First-principles data

We ran DFT-r2SCAN on the RhTe/Si (110) metal-semiconductor junction and found that its interface energy is -0.78 J/m².
We ran r2SCAN+rVV10 with HSE06 band edges on an Ag (110) contact to ML HfS₂ (remark: this method failed a lab check: a barrier's change between two contacts, against spectra) and found that its electron barrier is 0.244 eV and its hole barrier is 1.809 eV.
We ran r2SCAN+rVV10 with HSE06 band edges on CuSe₂ (010) (Pnnm) on Cu₂ZnGeSe₄ (103) (I4̄2m) (remark: this method failed a lab check: a barrier's change between two metals on one substrate) and found that its electron barrier is 0.40 eV and its hole barrier is 0.39 eV.
We ran r2SCAN with HSE06 band edges on the Ni₃Si/Si (100) metal-semiconductor junction (remark: this method failed its lab check) and found that its electron barrier is 0.59 eV and its hole barrier is 0.52 eV.
When the amorphous Ga₀.₉Er₀.₁O₁.₀₉N₀.₂₇–GaN interface is calculated with DFT-r2SCAN (remark: a learned potential made the glass), the insulator density is 5.572 g/cm³ and the insulator's optical permittivity is 3.876.
When ScAlN₂ (010) (Pmc2₁) [wurtzite (10-10)] covered by Hf (101̄0) (P6₃/mmc) is calculated with r2SCAN+rVV10, the shortest distance across is 2.09 Å and the interface dipole is 2.09 eV.
When Ge substituting for Al or Ga at the Al₀.₂₅Ga₀.₇₅N/GaN(0001) interface (2.85×10¹⁴ cm⁻²) is calculated with DFT-r2SCAN, the segregation energy (from the interior of GaN) is 0.04 eV, the segregation energy (from the interior of Al0.25Ga0.75N) is -0.03 eV and the partition energy (inside Al0.25Ga0.75N less inside GaN) is 0.07 eV.
We ran r2SCAN with hybrid band edges on the amorphous Sr₂Y₂O₅–GaN interface (remark: a learned potential made the glass; this method failed a lab check: barrier for electrons) and found that its electron barrier is 1.456 eV.
We ran HSE06 with spin–orbit coupling on the Al₀.₈₇₅Ga₀.₁₂₅As₀.₅₆₂₅P₀.₄₃₇₅–In₀.₀₆₂₅Al₀.₃₁₂₅Ga₀.₆₂₅P heterointerface grown on GaAs(110) and found that its electron barrier from the first layer into the second is 0.105 eV, its hole barrier from the first layer into the second is -0.109 eV, its theoretical first layer's gap is 1.983 eV and its theoretical second layer's gap is 1.979 eV.
We ran r2SCAN with HSE06 band edges on the NbB₂/Ge (100) metal-semiconductor junction (remark: this method failed its lab check) and found that its electron barrier is 0.56 eV and its hole barrier is 0.09 eV.
When the Zr₃Si₂/Si (100) metal-semiconductor junction, with interfacial Be is calculated with DFT-r2SCAN, the interface energy is 0.86 J/m².
We ran r2SCAN+rVV10 with HSE06 band edges on Cmcm InPO4(011) on Pna21 CdP2(100) and found that its valence offset (film less substrate) is -2.28 eV and its conduction offset (film less substrate) is 0.14 eV.